Computed values

[r²SCAN] FeSeS (No. 31): ΔE_f = -0.39 eV atom⁻¹
[r2SCAN+rVV10] Cd₅HgBr₁₂ (No. 12): ΔE_f = -0.96 eV atom⁻¹